First-principles data

According to r²SCAN, an In substitutional on Al (next to 8 Al and 4 Cu) in monoclinic Al7Cu (Cm) (1 out of 42) has a ΔE_sub of 0.7 eV.

According to r²SCAN, Ta substituting for W in Al2WO6 (P42/mnm) (1 in 4) (remark: doubtful) has a ΔE_sub of -0.7 eV.

At the HSE06 level, a Pb substitutional on Al (site 3 of 4) in monoclinic Al4In3P6As (Cm) (1 out of 12) shows a ΔE_sub of 2.6 eV.

According to HSE06, an I substitutional on Te (next to 1 Pd, 2 Pt and 1 Se) in monoclinic PdPtTe2Se2 (Pc) (1 out of 8) (remark: doubtful: it includes the strain energy of another functional's geometry) has a ΔE_sub of 0.6 eV.

According to SevenNet-0 (machine-learned potential), Ti substituting for V (site 1 of 2) in V4Mo3 (R-3m) (1 in 16) has a ΔE_sub of 0.0 eV.

At the r²SCAN level, a Sn substitutional on P (4-fold site) in orthorhombic MgP2 (Cmce) (1 out of 24) shows a ΔE_sub of 1.9 eV.

At the optB86b-vdW level, a Co substitutional on W in hP12-WB2 (P63/mmc) (1 out of 16) (remark: doubtful: it includes the strain energy of another functional's geometry) shows a ΔE_sub of 1.0 eV.

At the PET-MAD-S 1.6 (machine-learned potential) level, a Te substitutional on S (site 3 of 3) in enargite-type Cu3SbS4 (1 out of 16) shows a ΔE_sub of 0.8 eV.

According to r²SCAN, an In substitutional on Pb in triclinic Sn2CdPbSe4 (P-1) (1 out of 4) has a ΔE_sub of 0.4 eV.

At the GGA-PBEsol level, a Sn substitutional on Pb in triclinic PbK2SeTe (P-1) (1 out of 6) (remark: doubtful: it relaxed to a cell whose proportions differ from the given one's by over 8%) shows a ΔE_sub of -0.1 eV.

At the r²SCAN level, a W substitutional on Nb in cubic Mn2NbZr (Fm-3m) (1 out of 8) shows a ΔE_sub of 0.2 eV.

At the LDA level, a Se substitutional on Te in rhombohedral Sc2AsTe (R-3m) (1 out of 7) (remark: doubtful: it includes the strain energy of another functional's geometry) shows a ΔE_sub of -0.8 eV.

According to HSE06, a P substitutional on Ge (site 4 of 5) in hexagonal SnGe5 (P63mc) (1 out of 40) (remark: doubtful: it includes the strain energy of another functional's geometry) has a ΔE_sub of 0.5 eV.

At the GGA-PBEsol level, a Ru substitutional on Sc (site 2 of 3) in B-type Sc2O3 (C2/m) (1 out of 12) shows a ΔE_sub of 8.4 eV.

At the GGA-PBEsol level, a Zn substitutional on In in tetragonal InIrY2 (P4/mmm) (1 out of 8) shows a ΔE_sub of 0.6 eV.

At the r2SCAN+D3(BJ) level, a Sn substitutional on Sb in tetragonal Ga3Au4La2Sb (P-4m2) (1 out of 4) shows a ΔE_sub of -0.2 eV.